Computed values

We ran ωB97M-V/SMD//B3LYP-D4 on Hf(OH)3-OHf(OH)3 (HfO2 cluster model) + F⁻ at TS1 of aqueous Hf-O bond cleavage (4 further explicit waters, etchant at 1 mol/L, a path on which the metal first binds the new group; at this point: Hf-F forms) and found that its Hf–O(leaving group) Wiberg bond index is 0.49, its IAO charge on the central Hf atom is 1.71 e, its IAO atomic charge on the departing O atom is -0.82 e and its Wiberg bond index (WBI) for the incipient Hf–F bond is 0.12.

When a B-for-Zn substitution in zinc blende ZnTe (charge +1, no free-carrier scattering, 1e20 defects/cm³, 300 K, relaxation-time approximation) is calculated with HSE06 (partly with r2SCAN force constants) + T-matrix and Boltzmann transport (remark: the same calculation in r2SCAN missed its lab check on dopants that give free carriers; the defect's scattering is probably a little low), the phonon frequency at 50% thermal conductivity accumulation is 0.89 THz and the phonon mean free path Λ corresponding to a normalized cumulative thermal conductivity of 50% is 430 nm.

When the recoil ejection of Cl from the surface of rearranged form of bare β-Ga2O3(010), then modified (O replaced by 2 Cl: 2.9 per nm²) (kick along the outward normal to the Cl atom, which has 1 Cl-Ga bond to the surface and is outermost, 1.37 nm² cell at 0 K) is calculated with r²SCAN, the chlorine–gallium bond length to the surface before the kick is 2.09 Å, the atoms-in-molecules (AIM) charge on the kicked Cl before the impulse is -0.51 e and the pre-recoil average Bader net charge of the gallium atoms bonded to it is 1.74 e.

When an O vacancy with added H (charge +1; at the SiO2/HfO2 interface nearest the channel's upper face; nearest its centre are H at 0.0 Å, Si at 1.5 Å and O at 2.5 Å) in a stack of La-doped HfO2/SiO2 dielectric stack on the (001) surface of silicon is calculated with PBEsol on HSE06 geometries (remark: atoms' shifts narrowly missed their lab check; one small model of the interface; includes a wider rearrangement of the stack; atoms move off their sites), the initial-state contribution to the defect-induced Si 2p binding-energy shift of an atom 1.5 Å from the defect's center is -0.04 eV, the initial-state O 1s core-electron binding energy shift (ΔCEBE) induced by the defect on one atom lying 2.5 Å from its centre, the lower in value of 2 classes at that radius is 0.48 eV, the defect-induced O 1s core-level binding energy shift (initial-state approximation, single atom at 2.5 Å from the defect centre, higher-valued of 2 groups there) is 0.84 eV, the initial-state contribution to the defect-induced O 1s binding-energy shift of an atom 2.6 Å from the defect's center is 0.86 eV, the initial-state contribution to the defect-induced O 1s binding-energy shift of an atom 2.8 Å from the defect's center is 0.50 eV and the initial-state contribution to the defect-induced O 1s binding-energy shift of an atom 3.0 Å from the defect's center is 0.28 eV.